When potassium tetrasilicate wadeite is calculated with r2SCAN, the electronic permittivity is 2.61, the ionic permittivity is 4.35, the refractive index is 1.62, the birefringence is 0.010, the reflectance below the gap is 0.056 and the electronic polarisability is 15.1 Å³ per formula unit. In the lab, K2Si4O9 (amorphous) shows a refractive index of 1.495 (at 589 nm).

When Ga₂CuSeS₃ (space group P1, triclinic) is calculated with HSE06, the electronic permittivity is 9.72, the refractive index is 3.12, the birefringence is 0.640, the reflectance below the gap is 0.264 and the electronic polarisability is 26.4 Å³ per formula unit.

When thallium vanadium sulfide (space group I4̄3m, cubic) is calculated with r2SCAN and r2SCAN+rVV10, the electronic permittivity is 7.44, the ionic permittivity is 11.9, the refractive index is 2.73, the birefringence is 0.000, the reflectance below the gap is 0.215 and the electronic polarisability is 34.4 Å³ per formula unit.

We ran r2SCAN on TlNaCs₂F₆ (space group Fm3̄m, cubic) and found that its electronic permittivity is 2.37, its ionic permittivity is 4.86, its refractive index is 1.54, its birefringence is 0.000, its reflectance below the gap is 0.045 and its electronic polarisability is 13.6 Å³ per formula unit.

We ran r2SCAN+U and PBEsol+U on FeYSbO₆ (space group P312, trigonal) and found that its electronic permittivity is 6.48, its ionic permittivity is 10.2, its refractive index is 2.55, its birefringence is 0.446, its reflectance below the gap is 0.190 and its electronic polarisability is 17.2 Å³ per formula unit.

We ran r2SCAN and HSE06 on Gd3Ga5O12 (space group Ia-3d) and found that its electronic permittivity is 3.75, its ionic permittivity is 9.07, its refractive index is 1.94, its birefringence is 0.000, its reflectance below the gap is 0.102 and its electronic polarisability is 27.0 Å³ per formula unit. In the lab, Gd3Ga5O12 (Ia-3d) shows a refractive index of 1.975 (garnet, at 589 nm).

We ran HSE06 on Li10N3Br (space group P-6m2) and found that its electronic permittivity is 4.24, its refractive index is 2.06, its birefringence is 0.021, its reflectance below the gap is 0.120 and its electronic polarisability is 22.4 Å³ per formula unit.

When double perovskite cesium sodium iron chloride (space group Fm3̄m, cubic) is calculated with HSE06, the electronic permittivity is 3.02, the refractive index is 1.74, the birefringence is 0.000, the reflectance below the gap is 0.073 and the electronic polarisability is 26.0 Å³ per formula unit.

When strontium dithionate (space group R3, rhombohedral) is calculated with r2SCAN and r2SCAN+rVV10, the electronic permittivity is 2.17, the ionic permittivity is 1.51, the refractive index is 1.47, the birefringence is 0.015, the reflectance below the gap is 0.037 and the electronic polarisability is 11.0 Å³ per formula unit.

We ran r2SCAN on ZnBiO₃ (space group R3, rhombohedral) and found that its electronic permittivity is 6.46, its ionic permittivity is 21.0, its refractive index is 2.54, its birefringence is 0.160, its reflectance below the gap is 0.190 and its electronic polarisability is 9.77 Å³ per formula unit.

We ran HSE06 on BST50 (space group I4mm, tetragonal) and found that its electronic permittivity is 5.00, its refractive index is 2.24, its birefringence is 0.070, its reflectance below the gap is 0.146 and its electronic polarisability is 17.0 Å³ per formula unit. When Ba0.5Sr0.5TiO3 (alloy, Pm-3m) is measured, the electronic permittivity is 5.72 (298 K, square of refractive index, film deposited at 40% OMR, refractive index squared) and the refractive index is 2.45 (film, at 470 nm, 298 K).

When Na2Sr7Al6F34 (space group C2/m) is calculated with HSE06, the electronic permittivity is 2.04, the refractive index is 1.43, the birefringence is 0.007, the reflectance below the gap is 0.031 and the electronic polarisability is 37.8 Å³ per formula unit.

When lithium lanthanum tetraphosphate (space group C2/c, monoclinic) is calculated with r2SCAN, the electronic permittivity is 2.60, the ionic permittivity is 3.67, the refractive index is 1.61, the birefringence is 0.007, the reflectance below the gap is 0.055 and the electronic polarisability is 19.6 Å³ per formula unit.

When Ca₃Mg₂FeC₆O₁₈ (space group P1̄, triclinic) is calculated with HSE06, the electronic permittivity is 2.67, the refractive index is 1.64, the birefringence is 0.178, the reflectance below the gap is 0.058 and the electronic polarisability is 27.6 Å³ per formula unit.

When NbS₄ (space group C2/c, monoclinic) is calculated with r2SCAN and r2SCAN+rVV10, the electronic permittivity is 7.03, the ionic permittivity is 0.43, the refractive index is 2.65, the birefringence is 1.034, the reflectance below the gap is 0.205 and the electronic polarisability is 17.9 Å³ per formula unit.

When CsTa₃O₁₂Se₂ (space group P3̄m1, trigonal) is calculated with r2SCAN (remark: has imaginary modes), the electronic permittivity is 3.83, the ionic permittivity is 39.7, the refractive index is 1.96, the birefringence is 0.340, the reflectance below the gap is 0.105 and the electronic polarisability is 33.0 Å³ per formula unit.

When Hf₂MgO₅ (space group Cmcm, orthorhombic) is calculated with r2SCAN, the electronic permittivity is 3.56, the ionic permittivity is 8.14, the refractive index is 1.89, the birefringence is 0.063, the reflectance below the gap is 0.094 and the electronic polarisability is 11.6 Å³ per formula unit.

We ran r2SCAN and r2SCAN+rVV10 on SnSr₂Te₂S₂ (space group P2₁/m, monoclinic) (remark: has imaginary modes) and found that its electronic permittivity is 6.93, its refractive index is 2.63, its birefringence is 0.517, its reflectance below the gap is 0.202, its electronic polarisability is 33.5 Å³ per formula unit and its highest polar longitudinal frequency is 361 cm-1.

We ran r2SCAN and PBEsol on Gd2OSe2 (space group Pnma) and found that its electronic permittivity is 7.75, its ionic permittivity is 11.4, its refractive index is 2.78, its birefringence is 0.223, its reflectance below the gap is 0.222 and its electronic polarisability is 18.8 Å³ per formula unit.

We ran HSE06 on Ba2CuTaO6 (space group Fm-3m) and found that its electronic permittivity is 7.59, its refractive index is 2.75, its birefringence is 0.000, its reflectance below the gap is 0.218 and its electronic polarisability is 21.5 Å³ per formula unit.

When VP2O6 (space group C2/c) is calculated with r2SCAN+U and HSE06, the electronic permittivity is 2.78, the ionic permittivity is 2.64, the refractive index is 1.67, the birefringence is 0.024, the reflectance below the gap is 0.063 and the electronic polarisability is 9.35 Å³ per formula unit.

We ran HSE06 on InGaF6 (space group R-3) and found that its electronic permittivity is 2.17, its refractive index is 1.47, its birefringence is 0.011, its reflectance below the gap is 0.037 and its electronic polarisability is 6.95 Å³ per formula unit.

We ran r2SCAN+U and HSE06 on MoVSrO₆ (space group P1, triclinic) and found that its electronic permittivity is 4.14, its ionic permittivity is 14.8, its refractive index is 2.03, its birefringence is 0.419, its reflectance below the gap is 0.116 and its electronic polarisability is 14.9 Å³ per formula unit.

When α′H-C2S is calculated with r2SCAN (remark: has imaginary modes), the electronic permittivity is 2.99, the refractive index is 1.73, the birefringence is 0.006, the reflectance below the gap is 0.072, the electronic polarisability is 8.67 Å³ per formula unit and the highest polar longitudinal frequency is 1017 cm-1. As measured, it has a refractive index of 1.645 (γ (shannonite), at 589 nm, middle principal value) and a size of the birefringence of 0.012 (γ).

We ran HSE06 on SrAsS₃ (space group P2₁/c, monoclinic) and found that its electronic permittivity is 4.91, its refractive index is 2.22, its birefringence is 0.042, its reflectance below the gap is 0.143 and its electronic polarisability is 16.8 Å³ per formula unit.

When TiFeRuSn (space group F-43m) is calculated with HSE06, the electronic permittivity is 45.2, the refractive index is 6.73, the birefringence is 0.000, the reflectance below the gap is 0.549 and the electronic polarisability is 13.1 Å³ per formula unit.

When SrIn2O4 (space group Fd-3m) is calculated with HSE06, the electronic permittivity is 3.58, the refractive index is 1.89, the birefringence is 0.000, the reflectance below the gap is 0.095 and the electronic polarisability is 11.7 Å³ per formula unit.

We ran HSE06 on BiTa₃P₆O₂₄ (space group R3, rhombohedral) and found that its electronic permittivity is 3.00, its refractive index is 1.73, its birefringence is 0.026, its reflectance below the gap is 0.072 and its electronic polarisability is 47.3 Å³ per formula unit.

When PrKO₂ (space group R3̄m, rhombohedral) is calculated with HSE06, the electronic permittivity is 3.34, the refractive index is 1.83, the birefringence is 0.173, the reflectance below the gap is 0.086 and the electronic polarisability is 7.61 Å³ per formula unit.

When Zr15VO32 (space group P1) is calculated with r2SCAN+U and HSE06, the electronic permittivity is 4.58, the ionic permittivity is 15.3, the refractive index is 2.14, the birefringence is 0.067, the reflectance below the gap is 0.132 and the electronic polarisability is 73.2 Å³ per formula unit.

We ran r2SCAN and r2SCAN+rVV10 on InNaTe₂ (space group I4/mcm, tetragonal) and found that its electronic permittivity is 8.19, its ionic permittivity is 10.8, its refractive index is 2.86, its birefringence is 0.488, its reflectance below the gap is 0.232 and its electronic polarisability is 20.8 Å³ per formula unit.

We ran HSE06 on PdHfF6 (space group Fm-3m) and found that its electronic permittivity is 2.16, its refractive index is 1.47, its birefringence is 0.000, its reflectance below the gap is 0.036 and its electronic polarisability is 9.62 Å³ per formula unit.